Calculations on VIrCoAl (No. 216) with MS0 (remark: doubtful: it includes the strain energy of another functional's geometry) yield a formation energy of -0.80 eV per atom.

With HSE06, we obtain for Ti$_2$Ag$_3$AuGa$_2$ (No. 99) a volume of 17.1 Å³ per atom.

Calculations on the (010) face of NbCo$_6$Al$_5$ (No. 65) (12.2 Å thin film) with HSE06 yield a theoretical band gap of 0.00 eV.

With DD-RSH-CAM, we obtain for As$_{\mathrm{Sb}}$ in InAl$_4$PSb$_4$ (No. 82) (1 out of 12) a theoretical widest gap near the Fermi level of 1.783 eV and a theoretical gap between filled and empty levels of 1.783 eV.

Calculations on the (100) face of NpIr$_2$Si$_2$ (No. 129) (4.1 Å thin film) with PBEsol+SOC (remark: not the ground state; doubtful: the run may have ended in a false, metastable or unconverged electronic or spin state) yield a net magnetic moment of 0.60 μB per atom.

Calculations on Ta$_{\mathrm{Ge}}$ in beta-Ge$_3$N$_4$ (1 out of 12) with r²SCAN+D3(BJ) yield a substitution energy of -0.33 eV.

With HSE06, we obtain for Ca$_2$Pd$_2$TeSeO$_{12}$ (No. 5) an energy of mixing from CaPdSeO6 and CaPdTeO6 in the P312 structure of 2.631 meV/atom.

With HSE06, we obtain for the (100) face of Fe$_3$Co (No. 129) (4.2 Å thin film) a theoretical band gap of 0.00 eV.